First-principles data

| crystal | symmetry | method | total magnetic moment per atom [μB/atom] |
|---|---|---|---|
| orthorhombic VPS | Pmn2$_1$ | r2SCAN meta-GGA | 0.00 |
| cubic GdMgAgZn | F$\bar{4}$3m | DFT (PBE) | 0.00 |
| cubic KFePdF$_6$ | F$\bar{4}$3m | r2SCAN+U | 0.33 |
| orthorhombic cobalt hexafluorozirconate (CoZrF$_6$) | Amm2 | r2SCAN+U | 0.00 |